formula	space group	functional	remark	low-frequency dielectric constant
ScCu2InO4	P-3m1	PBEsol	doubtful	11